reaction Al(CH3)3Cl* → Al(CH3)2Cl* + CH3* on Al-terminated γ-TiAl(110) / harmonic transition-state theory on optB88-vdW//rev-vdW-DF2 (remark: the same calculation in rev-vdW-DF2 missed its lab check on barriers) / log10 of the forward rate constant in s⁻¹ (200 °C): 8.9 / log10 of the forward rate constant in s⁻¹ (300 °C): 9.5 / log10 of the forward rate constant in s⁻¹ (400 °C): 9.9 / log10 of the backward rate constant in s⁻¹ (300 °C, per site at unit coverages): 5.6
amorphous GaZnO_x (Ga/Zn = 1/5), O atom (bonded to 1 Ga and 3 Zn; 3.14 Å from the defect) at interstitial H (charge -1; as H on metal; nearest metals Zn at 1.6 Å, Zn at 1.7 Å, Zn at 2.2 Å, Zn at 2.8 Å and Zn at 3.2 Å) / DFT (r2SCAN) (remark: not checked against measurements; a learned potential made the glass; usually not the lowest form at this charge; includes a lasting rearrangement of the glass; without the cell's charged background, about 0.2 eV higher per unit of positive charge; with the core hole its sign may differ) / initial-state O 1s binding-energy shift (relative to its element's mean in the defect-free film): -0.34 eV / initial-state O 1s binding-energy shift (relative to the same atom without the defect): -0.09 eV
amorphous HfO2 with 6.7 OH/nm², inhibitor layer of trimethylamine (bound by NMe3 → NMe3*), 1.19 nm² supercell / ωB97M-V//r2SCAN+rVV10 (remark: r2SCAN+rVV10 missed its lab check on layers' densities and losses; one more molecule would fit; one patch of a glass that a learned potential made; this layer may not form) / saturation coverage (until sites run out or further molecules gain over 0.5 eV less than the first): 1.7 molecules per nm²
decomposition of adsorbed AlO to Al and O adatoms over aluminum-terminated RuAl(100) / harmonic transition-state theory on rev-vdW-DF2 (remark: this method missed its lab check on barriers) / log10 of the forward rate constant in s⁻¹ (200 °C): 0.0 / log10 of the forward rate constant in s⁻¹ (300 °C): 2.2 / log10 of the forward rate constant in s⁻¹ (400 °C): 3.8 / log10 of the backward rate constant in s⁻¹ (300 °C, per site at unit coverages): 9.4
an isolated pair of neutral Ba and Hg atoms, lowest electronic state found, relative to the separate atoms / scalar-relativistic PBE0 (remark: not checked against measurements) / interaction energy (1.5 Å apart): 47.07 eV / interaction energy (1.6 Å apart): 32.63 eV / interaction energy (1.8 Å apart): 16.23 eV / interaction energy (2 Å apart): 8.438 eV / interaction energy (2.2 Å apart): 4.581 eV / interaction energy (2.4 Å apart): 2.506 eV
gas-phase dissociative ionization e⁻ + TiF3(NMe2) → TiF3 + NMe2⁺ + 2 e⁻ / B2GP-PLYP-D3(BJ)//ωB97X-D3(BJ) (remark: not checked against measurements; a ground state's spin is unsure; the ion is taken intact, though it has a lower isomer) / thermochemical threshold energy at 0 K: 12.11 eV
electron-induced dipolar dissociation of gaseous MoO3 into O⁻ and MoO2⁺ / B2GP-PLYP-D3(BJ)//ωB97X-D3(BJ) (remark: not checked against measurements; spin-contaminated) / thermochemical threshold energy at 0 K: 13.35 eV
conversion of adsorbed Mo(CH2CHCHCH2) and adsorbed oxygen into adsorbed Mo(CH2CHCCH2) and adsorbed OH on Mo(110) / harmonic transition-state theory on optB88-vdW//rev-vdW-DF2 (remark: the same calculation in rev-vdW-DF2 missed its lab check on barriers) / log10 of the forward rate constant in s⁻¹ (200 °C, per site at unit coverages): -4.7 / log10 of the forward rate constant in s⁻¹ (300 °C, per site at unit coverages): -1.5 / log10 of the forward rate constant in s⁻¹ (400 °C, per site at unit coverages): 0.8